Simulation summary

With DFT-PBEsol, we obtain for RuTeF [#156] (remark: doubtful: the run may have ended in a false, metastable or unconverged electronic or spin state) an average DOS within approximately ±0.2 eV of the Fermi level of 1.360 states/eV per atom, a mean Fermi velocity ⟨v_F⟩ of 1.426 10⁵ m/s and a maximum local spin moment of 0.000 Bohr magnetons.
With r2SCAN+D4, we obtain for In3AsS3 [Cm] (+4.5% uniaxial strain along [001], other dimensions held) a total energy per atom referenced to zero strain of 10.37 meV per atom and a uniaxial stress (+ tensile, − compressive) of 2.592 GPa.
Experiment gives TiAl (phase not stated) a band gap of 0 eV (metallic, no gap). With r2SCAN+D3(BJ)-ATM, we obtain for TiAl [#227] a theoretical bandgap of 0.00 eV.
With rVV10, we obtain for Ge2PtSe6 [#12] an average DOS within approximately ±0.4 eV of the Fermi level of 0.258 states/eV per atom and a highest Γ-point phonon frequency of the simulation cell of 232.4 cm-1.
With DFT-r2SCAN, we obtain for Sc2Cd [#63] (fixed Sc2Zn cell) a theoretical bandgap of 0.00 eV.
Calculations on O1-NiO2 [P-3m1] (+2.4% shear strain between [1-100] and [0001]) with rVV10 (remark: doubtful: it relaxed to a cell whose proportions differ from the given one's by over 8%) yield a total energy per atom referenced to zero strain of 0.200 meV per atom and a shearing stress of 0.258 GPa.
Calculations on SrCa3Te2S2 [#65] (under biaxial strain of +1.5% in the (001) plane, other dimensions fixed) with DFT-HSE06 yield a theoretical bandgap of 2.77 eV.
Calculations on W2TiSi2C5 [R3m] (+3% uniaxial strain along [0001], other dimensions held) with DFT-r2SCAN yield an average DOS within approximately ±0.2 eV of the Fermi level of 0.334 states/eV per atom, a total energy per atom referenced to zero strain of 13.21 meV per atom and a uniaxial stress (+ tensile, − compressive) of 11.62 GPa.
With AM05+U, we obtain for Zn2GeO4 [#121] a min. optical phonon freq. at Γ (imag. as negative) of 152.3 cm-1.
With DFT-PBEsol, we obtain for In2AlN3 [#164] (at 3 gigapascals) a theoretical smallest direct gap of 1.288 eV.
With DFT-PBEsol, we obtain for LaPt3Al2 [#191] (remark: without LO-TO splitting) a maximum zone-center phonon frequency (no LO-TO splitting) of 376 cm-1.
With MN12-SX, we obtain for GaBP2 [#115] ([001] axis strained uniaxially by +1%) a theoretical smallest direct gap of 1.518 eV.
Calculations on TaTi2W3 [#123] with PET-OMat-S (machine-learned potential) yield a compression modulus of 194 GPa.
Measurements on LiNbO3 (R3c) find a static permittivity of 28 (single crystal, 298 K, component along modulating field). With r2SCAN+D3(BJ), we obtain for ilmenite-type LiNbO3 an ε(0) of 20.5.
With MACE-MPA-0 (machine-learned potential), we obtain for HfCrAg [#129] a compression modulus of 107 GPa.
Calculations on BeCu2GeSe4 [I-42m] with DFT-PBEsol yield an elastic stiffness coefficient c33 of 105.5 GPa, an elastic stiffness coefficient c44 of 44.61 GPa, a Poisson's ratio from the Hill-averaged bulk and shear moduli of 0.306, a longitudinal wave velocity of the polycrystalline aggregate of 4.609 km s⁻¹, an isotropic aggregate V_S of 2.434 km s⁻¹ and a Debye temperature from elastic constants of 298.7 K.
With DFT-PBEsol, we obtain for ScInF4 [#15] a formation energy from the elements of -3.18 eV per atom.
Calculations on Rb2SeCl4IBr [#107] (+1.5% [100]/[001] shear strain) with DFT-PBEsol yield a mean high-frequency relative permittivity of 4.301 and a mean long-wavelength refractive index of 2.074.
With DFT-PBEsol, we obtain for MgCdZn3Te5 [#160] (remark: without LO-TO splitting) a maximum zone-center phonon frequency (no LO-TO splitting) of 280 cm-1.
With DFT-PBEsol, we obtain for zinc-blende BeO a highest Γ-point phonon frequency of the simulation cell of 915.0 cm-1.
With DFT-r2SCAN, we obtain for SrPdRhGe2 [I-4m2] a product of resistivity and electron mean free path along the c direction of 20.78 10⁻¹⁶ Ω m².
With evGW0@r2SCAN, we obtain for K2PtS2 [#36] (at 2 gigapascals) a theoretical bandgap of 3.00 eV.
Calculations on RbAlSiO4 [#82] with RS-DDH yield a theoretical smallest direct gap of 8.376 eV.
With DFT-PBEsol, we obtain for ordered Si0.5Ge0.125Sn0.375 [#35] (biaxially strained by +4.5% in the (001) plane) an average DOS within approximately ±0.2 eV of the Fermi level of 0.062 states/eV per atom, a total energy per atom referenced to zero strain of 31.26 meV per atom and a mean in-plane stress (negative in compression) of 4.119 GPa.
With r2SCAN+D3(BJ), we obtain for Ba2LuO3Br [#129] a cell volume per atom of 20.4 Å³/atom.
With MACE-MPA-0 (machine-learned potential), we obtain for BaSrPd2Ga2 [#164] a min. optical phonon freq. at Γ (imag. as negative) of 52.34 cm-1.
Calculations on anti-K2NiF4-type Ca4Bi2O (+4.5% [100]/[001] shear strain) with DFT-r2SCAN (remark: doubtful: two programs disagree under PBEsol) yield a mean high-frequency relative permittivity of 8.739 and a mean long-wavelength refractive index of 2.956.
With vdW-DF3-opt2, we obtain for PdGaAl [#216] a formation energy from the elements of -0.52 eV per atom.
With B3LYP+SOC, we obtain for BeCdZn2S4 [I-42m] a theoretical bandgap of 3.58 eV.
With DFT-PBEsol, we obtain for Ti2Ru4AgAl3 [#99] a min. optical phonon freq. at Γ (imag. as negative) of 68.49 cm-1, a ρ_ab (phonon-limited, 300 K) of 16.27 μΩ·cm, a c-axis ρ_e-ph at room temperature of 62.55 μΩ·cm, an EPC constant λ of 0.289 and a conduction-electron mean free path at room temperature of 9.418 nm.
Calculations on Sr3Bi2 [#164] with DFT-PBEsol yield a cell volume per atom of 39.2 Å³/atom.
With SevenNet-l3i5 (machine-learned potential), we obtain for LiZr3 [#59] a cell volume per atom of 21.2 Å³/atom.